First-principles data

Q: What does HSE06 give for AgGa7 (space group Fm-3m, #225)?
A: The theoretical band gap is 0.00 eV.

Q: What does r²SCAN give for Ce3FeN (space group Pm-3m, #221) (remark: not the ground state; doubtful)?
A: The formation energy is -0.39 eV per atom.

Q: What does r²SCAN give for hexagonal InGaO3 (space group P63/mmc) (-2.25% uniaxial strain along [11-20], other dimensions held)?
A: The energy relative to the unstrained cell is 5.640 meV/atom and the uniaxial stress, positive in tension is -7.120 GPa.

Q: What does SevenNet-0 (machine-learned potential) give for CaCu2ScSi2 (space group P-3m1, #164)?
A: The volume is 17.6 Å³ per atom.